First-principles data

At the r2SCAN meta-GGA level, TiP2S6 [Fdd2] shows an rms displacement u_rms of Ti along [100] at T = 298 K of 0.150 Å, a root mean square displacement (RMSD) of Ti along the crystallographic b axis at 298 K of 0.131 Å, a √⟨u_c²⟩ of Ti at 298 K of 0.115 Å, an rms displacement u_rms of P along [100] at T = 298 K of 0.148 Å, a root mean square displacement (RMSD) of P along the crystallographic b axis at 298 K of 0.129 Å and a √⟨u_c²⟩ of P at 298 K of 0.121 Å. According to r2SCAN meta-GGA, Ba7Bi(BO3)6 [R-3, no. 148] has a m_e* (DOS) of 7.6 m_e, a conduction band effective density of states N_c at 300 K of 5.2e+20 cm⁻³ and a valence-band effective DOS at 300 K of 5.6e+20 cm⁻³. At the r2SCAN meta-GGA level, TcAuAl2 [P4/mmm, no. 123] shows an absolute value of eQV_zz/h at the gold nucleus of 450 MHz and a position of the highest-frequency peak in the gold NQR spectrum of 225 MHz. At the HSE06 hybrid DFT level, the random-alloy phase of CdSnP1.25As0.75 [I-42d, no. 122] shows a computed E_gap with SO coupling of 0.80 eV. According to r2SCAN meta-GGA, ZnAu2O4 [I4_1/amd, no. 141] has an absolute value of eQV_zz/h at the gold nucleus of 131 MHz and a position of the highest-frequency peak in the gold NQR spectrum of 65.7 MHz. According to r²SCAN+SOC, Fe2CoNiN [P4/mmm, no. 123] has an orbital moment μ_L of Ni for spins parallel to the a axis of 0.011 μ_B. At the r²SCAN+SOC level, p-type transport in BiAsTeSe2 [R3m, no. 160] (remark: The undoped crystal's own electrons and holes change the coefficient by 10 μV/K or more up to 10¹⁸ per cm³ at 300 K, up to 10¹⁹ at 600 K and up to 10²⁰ at 900 K, and the second set's often at heavier doping and lower temperature too. Those values, of which some even have their sign reversed, hang on the gap, and on giving electrons and holes the same relaxation time. r2SCAN usually makes a gap too narrow. HSE06 gives these bands a gap of 0.24 eV) shows a Seebeck coefficient at 600 K and a carrier concentration of 1e+18 cm⁻³ of -4 uV/K. At the HSE06 hybrid DFT level, Ba3Sr2As3 [P6_3/mcm, no. 193] shows a computed bandgap energy of 0.76 eV. At the r²SCAN+SOC level, Ni2PtAu [P4/nmm, no. 129] shows an anisotropy constant K of 0.68 MJ/m³, a magnetic anisotropy ΔE of 0.12 meV per magnetic atom, a magnetic anisotropy field H_K of 4.2 T, a κ (magnetic hardness) of 2.25 and an upper bound on (BH)_max of 34 kJ/m³. According to r²SCAN+rVV10, C13H9N4S3 [P-1] has a computed smallest direct band-gap energy E_g,dir of 0.55 eV. At the GW (G0W0 from r²SCAN) level, Cu3Mg2SbO6 [R-3c, no. 167] shows a computed smallest direct band-gap energy E_g,dir of 2.63 eV, a computed E_gap with SO coupling of 2.63 eV and a computed spin-orbit-corrected direct band-gap energy of 2.63 eV. At the r²SCAN with HSE06 band edges level, V_{H} in Ca(OH)Cl (calcium hydroxychloride) [P6_3mc, no. 186] shows a zero-phonon line for electron capture in charge state 0 of 4.10 eV. According to r²SCAN with HSE06 band edges, Rb_{Na} in RbNa2BO3 [Pmmn, no. 59] (in the growth that favours it most) has an E_form (E_F at midgap) of 0.81 eV. At the r2SCAN meta-GGA level, the Mössbauer hyperfine parameters of 193Ir in K3NaIrO6 [R-3c, no. 167] shows a quadrupole splitting ΔE_Q of Ir of -5.15 mm/s, an EFG tensor eigenvalue V_zz for Ir of -33.3 ×10²¹ V/m² and an asymmetry parameter η of the Ir EFG tensor of 0.07. At the r²SCAN+SOC level, Ti2RhAl3 [P6_3/mmc, no. 194] shows an orbital moment μ_L of Ti for spins parallel to the a axis of -0.013 μ_B and an orbital moment μ_L of Rh for spins parallel to the a axis of 0.010 μ_B. According to r2SCAN meta-GGA, NbCrIr2 [P4/mmm, no. 123] has a Weiss temperature θ_W of -89 K and a magnon energy bandwidth of 227 meV. At the r²SCAN with HSE06 band edges level, Mg_{In} in CuInW2O8 [C2/c, no. 15] (in the growth that favours it most) shows an E_form (E_F at midgap) of -0.26 eV. According to r2SCAN meta-GGA, YbRh6As4 [P-6m2] has a first (lowest) plasmon energy of 20.88 eV and a spectral extent of optical hyperbolicity of 0.00 eV. According to r2SCAN meta-GGA, Cu2InAlSe2S2 [P1, no. 1] has a h⁺ polaron eff. mass of 0.92 m_e. According to r2SCAN meta-GGA, Ca5Si2P [I4/mcm] has a shortest Si–Si bond length of 2.45 Å, a NN Ca–Si separation of 3.05 Å and a NN Ca–P separation of 3.18 Å. At the r2SCAN meta-GGA level, Ca2Rh3IrSn4 [P-4m2, no. 115] shows an EFG tensor eigenvalue V_zz for Ir of 8.78 ×10²¹ V/m² and an asymmetry parameter η of the Ir EFG tensor of 0.00. At the r²SCAN+U level, FeRuO4 [I4_1md, no. 109] shows a largest gap in the phonon spectrum of 12 1/cm. At the r²SCAN+rVV10 level, NiAu2Sb6 [P-31m, no. 162] shows an EFG tensor eigenvalue V_zz for Au of -3.90 ×10²¹ V/m² and an asymmetry parameter η of the Au EFG tensor of 0.00. At the r2SCAN meta-GGA level, Pu2N2Se [P-3m1, no. 164] shows an E_coh of 5.42 eV per atom and a density ρ of 11.09 g/cm3. At the r²SCAN+rVV10 with HSE06 band edges level, Pnma LaInO3(110) on R-3m GeSb2Te4(0001) (remark: this method missed its lab check) shows a conduction band discontinuity ΔE_c (positive if higher in the film) of 2.63 eV. According to r2SCAN meta-GGA, Ni3Ir [C2/m, no. 12] has a spectral extent of optical hyperbolicity of 0.00 eV. At the r²SCAN+rVV10 with HSE06 band edges level, BiOBr on Bi2Te3 shows a conduction band discontinuity ΔE_c (positive if higher in the top layer) of 0.217 eV. According to r2SCAN meta-GGA, Ta4AuZnC2 [P-6m2, no. 187] has an EFG tensor eigenvalue V_zz for Au of -41.5 ×10²¹ V/m², an asymmetry parameter η of the Au EFG tensor of 0.00, an absolute value of eQV_zz/h at the gold nucleus of 548 MHz and a position of the highest-frequency peak in the gold NQR spectrum of 274 MHz. At the r²SCAN+SOC level, Mn2InGaO6 [R3, no. 146] shows an anisotropy constant K of 0.051 MJ/m³ and a magnetic anisotropy ΔE of 0.017 meV per magnetic atom. At the HSE06 hybrid DFT level, Cr_{Cu} in Cu3POSe3 [Cm, no. 8] (site 4b at 0.17 0.28 0.59) shows a trap level E_t − E_v (+/0) of 0.58 eV and a trap depth E_c − E_t (+/0) of 0.69 eV. At the r2SCAN meta-GGA level, Zn4MnO5 [Cm, no. 8] shows a maximum spin wave speed c_max of 15 km s⁻¹. At the r²SCAN+rVV10 shifted to the HSE06 gap level, CsLi3Np2S6 [C2/m, no. 12] shows a long-wavelength refractive index of 2.23, a high-frequency relative permittivity of 4.96, a refractive index at 589 nm of 2.49, a birefringence Δn at long wavelengths of 0.206, a birefringence (λ = 589 nm) of 0.534 and an E_onset (direct absorption, α = 1/μm) of 2.17 eV.